Ru2RhAgAl6 (Amm2) by HISS → density of states within about 0.2 eV of the Fermi energy 0.219 states/eV per atom
monoclinic Ca3Ga4Si2 (C2/m, no. 12), +2% axial strain in the [100] direction by LDA → density of states within about 0.2 eV of the Fermi energy 0.301 states/eV per atom
face-centered cubic tantalum by TPSS → density of states within about 0.2 eV of the Fermi energy 1.226 states/eV per atom, average Fermi velocity 5.532 10⁵ m/s
orthorhombic Ba5Mg (Cmmm, no. 65) by PBEsol → density of states within about 0.2 eV of the Fermi energy 1.322 states/eV per atom, polycrystalline shear modulus in the Voigt-Reuss-Hill approximation 7.05 GPa, E_Hill 17.37 GPa, total energy with respect to the C2/m structure 25.78 meV atom⁻¹, polycrystalline Poisson's ratio ν (Hill average) 0.232, longitudinal sound velocity v_l (polycrystalline) 2.278 km s⁻¹